Within HSE06, P substituting for O (next to 4 La) in La2Zr2O7 in Fd-3m (1 in 28) is found to have a calculated widest gap near the Fermi level of 2.760 eV, a calculated gap between filled and empty levels of 1.474 eV, a net spin moment of the cell of 1 μB and a largest spin moment on one atom of 0.336 μB.